First-principles data

Q: What does one-shot HSE06 on r2SCAN+rVV10 orbitals and geometries give for an isolated slab with 6 metal-atom layers built from bulk antipolar Pbca ZrO2 in the (100) orientation (Miller indices referred to a 10.1 × 5.3 × 5.1 Å cell, 3 H2O adsorbed per 27 Å² surface cell on each side) (remark: not checked against measurements; some molecules are loosely bound and turn easily; sensitive to the arrangement of H; the k-mesh can miss a band edge)?
A: The ionisation energy (mean of both faces) is 7.26 eV, the electron affinity (mean of both faces) is 1.56 eV and the theoretical band gap (counting any surface states) is 5.70 eV.

Task: estimate the DD-r2SCAN result for a P_Ge-P_Si pair in zincblende Si0.5Ge0.5 (ordered alloy, lowest-energy configuration for each charge state) (remark: not checked against measurements).
Answer: lowest principal value of the elastic dipole (positive if it expands the crystal) (charge +1, Fermi level at the valence band top) -5.2 eV, middle principal value of the elastic dipole (positive if it expands the crystal) (charge +1, Fermi level at the valence band top) -5.2 eV and highest principal value of the elastic dipole (positive if it expands the crystal) (charge +1, Fermi level at the valence band top) 5.9 eV

Q: What does transition-state theory on r2SCAN+rVV10 give for bis(ethylcyclopentadienyl)ruthenium adsorbed on a full inhibitor layer of methoxytrimethylsilane (bound by SiMe3(OMe) → SiC4H11O* + ½ H2; 2.5 per nm²), less one molecule per cell, on bare Ru(0001) (1.57 nm² cell, gas at 10 Pa) (remark: not checked against measurements; with estimated vibrations)?
A: The log10 of the equilibrium fractional coverage by the intact molecule, ignoring reactions (250 °C) is -4.5.

Task: estimate the ωB97M-V//r2SCAN+rVV10 result for the reaction GeH4(g) + H* → GeH3* + H2(g) (exchange with a surface group; the molecule's Ge atom gives one of its own H atoms to the leaving group, and takes the surface's) at a surface Si atom on H-covered Si0.75Ge0.25(001)-2×1, strained to the lattice of Si (−1.0%) (2.36 nm² cell) (remark: not checked against measurements; one random arrangement of the alloy; other bonds change too).
Answer: reaction energy (from the separated reactants to the separated products) -0.25 eV, reaction energy (from the separated reactants to the adsorbed products, before desorption) -0.31 eV and desorption energy of the gaseous product 0.06 eV

Task: estimate the DD-PBE0 on r2SCAN geometries result for an added Ni atom in a-SiO2 (EF = Eg/2 above the VBM) (remark: not checked against measurements; a learned potential made the glass).
Answer: most stable charge state 1 e

Task: estimate the ωB97M-V/SMD//B3LYP-D4 result for the third transition state in the aqueous cleavage of the Si-Si bond of Si(OH)3-SiH3 (a cluster model of silicon) by F⁻ (3 further explicit waters, etchant at 1 mol/L, associative path; at this point: H transfer).
Answer: intrinsic atomic orbital charge on the central Si 1.96 e and intrinsic atomic orbital charge on the leaving Si -0.05 e

Task: estimate the B2GP-PLYP-D3(BJ)//ωB97X-D3(BJ) result for the gas-phase dissociative electron attachment e⁻ + AlMe(OH)2 → Al(OH)2 + CH3⁻ (remark: not checked against measurements).
Answer: thermochemical threshold energy at 0 K 3.57 eV

Task: estimate the transition-state theory on optB88-vdW//r2SCAN+rVV10 result for the reaction Et2S → C4H9S* + H* (by C-H scission, on the surface's metal atoms; Et2S = diethyl sulfide) on clean (100)-oriented TiN surface (1.16 nm² supercell, gas pressure 10 Pa) (remark: r2SCAN+rVV10 missed its lab check on sticking probabilities; assumes that the H is carried off; with estimated vibrations).
Answer: log10 of the net rate per site in s⁻¹, ignoring competing reactions (150 °C) -5.0, log10 of the net rate per site in s⁻¹, ignoring competing reactions (250 °C) -3.7, log10 of the net rate per site in s⁻¹, ignoring competing reactions (350 °C) -2.8 and log10 of the net rate per site in s⁻¹, ignoring competing reactions (450 °C) -2.2

Q: What does LAK on r2SCAN geometries give for an O atom (bonded to 1 In, 1 Ga and 1 Zn at 1.82 to 2.19 Å) in a-InGaZnO4 at a low density of 4.75 g/cm³ (non-defective cell, melt-quench realization 1) (remark: such values missed their lab check; a learned potential made the glass)?
A: The quadrupole coupling C_Q of ¹⁷O is 4.75 MHz.

Q: What does DFT (PBEsol) give for diffusion of the interstitial N along the Σ3 (112)[1-10] symmetric tilt grain boundary in CsCl-type IrAl (remark: not checked against measurements)?
A: The migration barrier (along [1-10]) is 1.25 eV, the migration barrier (along [11-1]) is 1.95 eV, the migration barrier in the easiest direction minus the bulk's is 0.75 eV and the migration barrier in the easiest direction minus the bulk's, plus the segregation energy is -1.21 eV.

Task: estimate the r2SCAN+rVV10 result for one Cs atom on free-standing pristine monolayer 1H-WSe2 (remark: this method missed its lab check).
Answer: binding energy (at its deepest site, against the free atom, positive if bound) 1.46 eV, energy relative to the free atom (at the transition state for passing through) 10.16 eV, energy relative to bulk Cs (at its deepest site) -0.68 eV and energy relative to bulk Cs (at the transition state for passing through) 10.94 eV

Task: estimate the r2SCAN+rVV10 result for the antipolar Pbca phase of Hf0.5Zr0.5O2 with Gd substituted on 6.25% of the cation sites and 1.56% of the O sites vacant for charge compensation (epitaxial constraint: polar phase (001), biaxial strain +3%, orientation of lowest energy for this phase, 1 SQS, Hf15Zr15Gd2O63) (remark: not checked against measurements).
Answer: shortest edge of the pseudocubic cell 4.912 Å, middle edge of the pseudocubic cell 5.210 Å and longest edge of the pseudocubic cell 5.427 Å

Task: estimate the rev-vdW-DF2 result for one In-for-Si substitution 4.4 Å deep in tetragonal WSi2(112) with Si termination (remark: this method missed its lab check on pure metals).
Answer: substitution energy (In taken from gaseous InH3 minus 3/2 H2, Si returned to solid Si) 0.24 eV

Q: What does LC-ωPBE-D3(BJ)/SMD//B3LYP-D4 with no outer waters give for the reaction [CoF(H2O)5]²⁺(aq) + F⁻(aq) ⇌ [CoF2(H2O)4]⁺(aq) + H2O (remark: the same calculation in ωB97M-V/SMD missed its lab check; the method's mean absolute error on like measurements is 8.8 log units)?
A: The log10 of the binding constant at 25 °C is 18.1.

Q: What does transition-state theory on r2SCAN+rVV10 give for the reaction O-H* + Si(OH)(OtBu)3 → O-Si(OtBu)3* + H2O (Si(OH)(OtBu)3 = tris(tert-butoxy)(hydroxy)silane) on methylated a-SiO2 slab modeling SiOCH, bearing 2.8 Si-CH3 groups and 1.4 OH groups per nm² (1.45 nm² supercell, gas pressure 10 Pa) (remark: this method missed its lab check on sticking probabilities; one patch of a glass that a learned potential made; the slab may have a lower form; with estimated vibrations)?
A: The log10 of the net rate per site in s⁻¹, ignoring competing reactions (150 °C) is -11.5, the log10 of the net rate per site in s⁻¹, ignoring competing reactions (250 °C) is -10.1, the log10 of the net rate per site in s⁻¹, ignoring competing reactions (350 °C) is -9.2 and the log10 of the net rate per site in s⁻¹, ignoring competing reactions (450 °C) is -8.5.

Q: What does PBE0-D3(BJ)//ωB97X-D3(BJ) give for the gas-phase dissociative ionization e⁻ + WO2(OH)(OtBu) → WO2(OtBu)⁺ + OH + 2 e⁻ (remark: not checked against measurements)?
A: The thermochemical threshold energy at 0 K is 13.43 eV.

Q: What does DFT (r2SCAN) give for gallium nitride (GaN) [#186] (hexagonal wurtzite, one-dimensional strain perpendicular to (10-10), lateral cell dimensions kept constant)?
A: The stiffness of the softest long-wavelength acoustic wave (at 15% tensile strain) is 59.9 GPa.

Task: estimate the transition-state theory on CCSD(T)//PBE0-D3(BJ) result for the gas-phase reaction RuF5 + SiH4 → RuHF4 + SiH3F (remark: not checked against measurements; the reactants first form a complex; oxidative addition wasn't searched; at the collision or kT/h limit).
Answer: log10 of the rate per molecule in s⁻¹ under 100 Pa of the co-reactant (300 °C) 6.8

Task: estimate the PBE0-D3(BJ)//ωB97X-D3(BJ) result for the gas-phase dissociative electron attachment e⁻ + Co(CO)2(NO)(NH3) → Co(CO)2(NO)⁻ + NH3 (remark: not checked against measurements).
Answer: thermochemical threshold energy at 0 K -0.80 eV

Q: What does r2SCAN+rVV10 give for Si2H6 adsorbed on buckled-dimer p(2×2) phase of the clean (100) face of silicon (supercell area of 1.18 nm²)?
A: The change in the cell's dipole moment on adsorption (positive if its positive end points outward) is 0.34 e Å, the zero-point correction to the adsorption energy is 0.02 eV and the harmonic entropy of adsorption (250 °C, 1 bar) is -144 J/(mol K).

Q: What does rev-vdW-DF2 give for an α-In2Se3 bilayer whose upper layer (4-fold side down) shifts laterally from BcCaB to CaAbC over an AcBbA lower layer (4-fold side up) (vertical pressure Pz = 1 GPa, site labels in bottom-up order, uppercase anions) (remark: not checked against measurements; a layer's own planes slip at some shifts, so it may keep its form only by symmetry; sensitive to the choice of valence shells)?
A: The energy of a shear domain wall (Frenkel-Kontorova model) is 0.771 eV/nm, the energy of a tensile domain wall (Frenkel-Kontorova model) is 1.393 eV/nm and the width of a tensile domain wall (Frenkel-Kontorova model) is 4.99 nm.

Q: What does hybrid DFT (HSE06) give for a Lu_Hf center in polar orthorhombic hafnium oxide [#29] (total magnetization (μB): 1 for q = 0, 0 for q = -1) (remark: the same atoms are lower as another defect; from an extrapolated curve; such values missed their lab check)?
A: The relaxation energy (charge 0, from the geometry of charge -1) is 0.95 eV and the Huang Rhys factor (charge 0, from the geometry of charge -1) is 30.

Task: estimate the LAK on r2SCAN geometries result for an O atom (bonded to 3 In; 3.58 Å from the defect) at an O vacancy holding one H (charge +1; as H on metal; the missing O was bonded to 3 In and 1 Zn; nearest metals In at 1.9 Å, In at 2.2 Å, In at 2.3 Å, Ga at 3.5 Å and Zn at 3.5 Å) in amorphous phase of In-Ga-Zn-O with 2:1:1 cation stoichiometry (remark: such values missed their lab check; a learned potential made the glass; includes a lasting rearrangement of the glass).
Answer: quadrupole coupling C_Q of ¹⁷O 3.13 MHz

Task: estimate the DLPNO-CCSD(T)/CBS//B3LYP-D4 plus ωB97M-V/SMD solvation result for the aqueous reaction Br2 + In(OH)2(PH2)(H2O) → PH2Br + InBr(OH)2(H2O) (undissociated molecules at 1 mol/L in pure water, no explicit solvent) (remark: checked against only a few measurements).
Answer: Gibbs energy of reaction at 25 °C -193.0 kJ/mol

Task: estimate the harmonic transition-state theory on rev-vdW-DF2 result for the elementary step *Al(acac) → *Al + *acac over Rh(211) (acac: acetylacetonate) (remark: this method missed its lab check on barriers).
Answer: log10 of the forward rate constant in s⁻¹ (200 °C) -4.7, log10 of the forward rate constant in s⁻¹ (300 °C) -1.6, log10 of the forward rate constant in s⁻¹ (400 °C) 0.7 and log10 of the backward rate constant in s⁻¹ (300 °C, per site at unit coverages) 4.7

Task: estimate the ωB97M-V//ωB97X-D3(BJ) result for the gas-phase dissociation ZrCpMe3 → ZrMe3 + Cp (remark: not checked against measurements).
Answer: bond dissociation energy at 0 K 4.50 eV

Q: What does r2SCAN+rVV10 give for the reaction MoO2Br2 → MoO2Br* + Br* on amorphous Al2O3 with 7.2 OH per nm² (1.11 nm² cell) (remark: this method missed its lab check on barriers; one patch of a glass that a learned potential made; other bonds change too; the slab has a lower form)?
A: The transition-state energy (relative to the separated reactants) is -0.48 eV.

Q: What does RPBE//rev-vdW-DF2 give for the elementary step cyclo[C(CH2CH3)(SiH3)CHCHCHCH]* → C5H4Et* + SiH3* on δ-Ni2Si(100) (Ni termination, cell axes b < a < c) (remark: not checked against measurements)?
A: The reaction energy (each species adsorbed separately) is -0.56 eV.

Task: estimate the rev-vdW-DF2 result for the band of the antisymmetric Si-N stretch of NH bonded to two Si (mixed with the bend of NH bonded to two Si; one mode per cell) at the reacting site before the step N-H* + MoF6 → N-MoF5* + HF on β-Si3N4(0001) with NH2 and NH coverages of 6.0 and 6.0 nm⁻² (simulation cell of 1.5 nm²).
Answer: mean length of the stretching bonds 1.718 Å

Q: What does r2SCAN+rVV10 give for an unsupported 8-cation-layer (011) slab cleaved from ferroelectric o-Hf0.5Zr0.5O2 (Pca21) (polar axis c, Hf and Zr in alternate planes, with 1 × (O replaced by NH) on each face per 37 Å² cell, faces named by its polarization as cut) (remark: not checked against measurements; the film left that phase as it relaxed, and what it became depends on the search)?
A: The effective coordination number in cation layer 1 (counted from the polarization's positive face) is 5.6, the effective coordination number in cation layer 2 (counted from the polarization's positive face) is 6.4, the effective coordination number in cation layer 3 (counted from the polarization's positive face) is 6.3, the effective coordination number in cation layer 4 (counted from the polarization's positive face) is 6.4, the effective coordination number in cation layer 5 (counted from the polarization's positive face) is 6.4 and the effective coordination number in cation layer 6 (counted from the polarization's positive face) is 6.3.

Task: estimate the LAK on r2SCAN geometries result for an O atom (bonded to 1 In and 2 Ga; 3.06 Å from the defect) at an O vacancy (charge 0; the missing O was bonded to 1 In and 2 Ga; nearest metals In at 1.6 Å, Ga at 1.7 Å, Ga at 2.9 Å, In at 3.1 Å and Zn at 3.4 Å) in amorphous In-Ga-Zn oxide (In:Ga:Zn = 1:2:1) (remark: such values missed their lab check; a learned potential made the glass; includes a lasting rearrangement of the glass).
Answer: quadrupole coupling C_Q of ¹⁷O 4.41 MHz

Q: What does RPBE//PBE0-D3(BJ) give for the gas-phase reaction Nb(N(CH3)2)5 → Nb(CH3NCH2)(N(CH3)2)3 + HN(CH3)2 (remark: the same calculation in ωB97M-V missed its lab check on main-group barriers)?
A: The activation enthalpy at 298 K (one step) is 111.4 kJ/mol.